Calculated properties

Formula  Symmetry  Functional  Remark  Result
CaCoGe  Pnma, no. 62  r²SCAN  -  largest site-resolved magnetic moment 1.67 Bohr magnetons; saturation magnetic polarisation J<sub>s</sub> 0.00 T; unsigned degree of spin polarisation at E<sub>F</sub> 0.0 %; energy of the lowest non-ferromagnetic order relative to the ferromagnetic state -82.6 meV per magnetic atom
EuIrP  P2<sub>1</sub>3, no. 198  r²SCAN  the magnetic order is undecided  largest site-resolved magnetic moment 6.72 Bohr magnetons; saturation magnetic polarisation J<sub>s</sub> 1.31 T; unsigned degree of spin polarisation at E<sub>F</sub> 79 %; energy of the lowest non-ferromagnetic order relative to the ferromagnetic state 3 meV per magnetic atom
CrFeK<sub>4</sub>O<sub>8</sub>  P2<sub>1</sub>/m, no. 11  r2SCAN+U  the magnetic order is undecided  largest site-resolved magnetic moment 1.42 Bohr magnetons; saturation magnetic polarisation J<sub>s</sub> 0.00 T; energy of the lowest non-ferromagnetic order relative to the ferromagnetic state 0.0 meV per magnetic atom
AgBa<sub>2</sub>Ir<sub>3</sub>  R-3m, no. 166  r²SCAN  -  largest site-resolved magnetic moment 0.49 Bohr magnetons; saturation magnetic polarisation J<sub>s</sub> 0.00 T; unsigned degree of spin polarisation at E<sub>F</sub> 0.0 %; energy of the lowest non-ferromagnetic order relative to the ferromagnetic state -2 meV per magnetic atom